Calculated properties

harmonic transition-state theory on RPBE//rev-vdW-DF2 gives AlH(CH3)2F(ads) → AlH(CH3)F(ads) + CH3(ads) on mixed-terminated (Al/Ir) IrAl(110) (remark: a bond is so stretched that an adsorbate may be little more than its pieces) a log10 of the rate constant of the forward reaction in s⁻¹ at 200 °C of 11.1, a log10 of the rate constant of the forward reaction in s⁻¹ at 300 °C of 11.5, a log10 of the rate constant of the forward reaction in s⁻¹ at 400 °C of 11.8 and a log10 of the reverse reaction rate per site in s⁻¹ at unit coverages and 300 °C of 6.1.
LDA gives Lu-doped wurtzite AlN with Lu on 8.33% of cation sites (unstressed, disorder represented by a single Al44Lu4N48 quasirandom cell) (remark: the same calculation in r2SCAN+rVV10 missed its lab check) a piezoelectric coupling coefficient kt^2 of 10.5 %.